Calculated properties

Zn2Sn2As3Sb in C2 (-1.6% biaxial strain in the (001) plane) was studied in DFT-r2SCAN, where its strain energy E_s equals 4.574 meV per atom and its average of the two in-plane principal stresses (tension taken as positive) equals -1.743 GPa. BaZrAsPO8 in Cm (-2.4% biaxial strain in the (001) plane, other dimensions held) was studied in DFT-r2SCAN, where its strain energy E_s equals 9.287 meV per atom and its average of the two in-plane principal stresses (tension taken as positive) equals -4.137 GPa. WZnO₄ in P2/c, monoclinic (+2% uniaxial strain along [010], other dimensions held) was studied in MACE-MPA-0+D3(BJ) (machine-learned potential), where its strain energy E_s equals 2.753 meV per atom and its uniaxial stress (tension positive) equals 3.726 GPa. 3R-MoS₂ (+1% uniaxial strain along [1-100]) was studied in DFT (LDA), where its strain energy E_s equals 1.181 meV per atom and its uniaxial stress (tension positive) equals 2.246 GPa. BaMgS2O8 in R-3 (+2.4% biaxial strain in the (10-10) plane, other dimensions held) was studied in DFT-PBEsol, where its strain energy E_s equals 5.331 meV per atom and its average of the two in-plane principal stresses (tension taken as positive) equals 2.639 GPa. MgRbCl₃ in Pm-3m, cubic (+1% biaxial strain in the (110) plane) was studied in PBEsol+D3, where its strain energy E_s equals 0.792 meV per atom and its average of the two in-plane principal stresses (tension taken as positive) equals 0.758 GPa. Within GFN1-xTB (tight binding), AlGa₂BP₄ in R3m, rhombohedral (-2.25% biaxial strain in the (11-20) plane) is found to have a strain energy E_s of 10.08 meV per atom and an average of the two in-plane principal stresses (tension taken as positive) of -3.729 GPa. MgCd4S2Se3 in Imm2 (-1.5% biaxial strain in the (001) plane) was studied in PET-OMat-S (machine-learned potential), where its strain energy E_s equals 1.835 meV per atom and its average of the two in-plane principal stresses (tension taken as positive) equals -0.712 GPa. Within DFT (LDA), YAlF6 in Fm-3m (+1.5% biaxial strain in the (001) plane) is found to have a strain energy E_s of 5.883 meV per atom and an average of the two in-plane principal stresses (tension taken as positive) of 4.002 GPa. Cu2Ga2Se3Te in C2 (+2.4% shear strain between [100] and [010]) was studied in DFT-PBEsol, where its strain energy E_s equals 1.639 meV per atom and its stress in shear equals 0.963 GPa. Within PET-OMAD-S (machine-learned potential), Sn₃Ca₂O₈ in C2/m, monoclinic (-2% uniaxial strain along [010]) is found to have a strain energy E_s of 2.902 meV per atom and a uniaxial stress (tension positive) of -3.408 GPa. MoV₆ in R-3, rhombohedral (-3% biaxial strain in the (0001) plane) was studied in DFT-r2SCAN (remark: doubtful), where its strain energy E_s equals 10.19 meV per atom. Within DFT-r2SCAN, WMo₃O₁₂ in Cm, monoclinic (-1.2% biaxial strain in the (001) plane) is found to have a strain energy E_s of 2.189 meV per atom and an average of the two in-plane principal stresses (tension taken as positive) of -2.200 GPa. Within DFT-PBEsol, Al₃GaAs₃Sb in P3m1, trigonal (-1.2% biaxial strain in the (0001) plane) is found to have a strain energy E_s of 3.251 meV per atom and an average of the two in-plane principal stresses (tension taken as positive) of -1.817 GPa. BiTeF in P63mc (-1% biaxial strain in the (0001) plane) was studied in DFT-r2SCAN, where its strain energy E_s equals 1.496 meV per atom and its average of the two in-plane principal stresses (tension taken as positive) equals -0.869 GPa. Bi2STeCl2 in P3m1 (-1% uniaxial strain along [0001]) was studied in r2SCAN+D3(BJ), where its strain energy E_s equals 0.193 meV per atom and its uniaxial stress (tension positive) equals -0.199 GPa.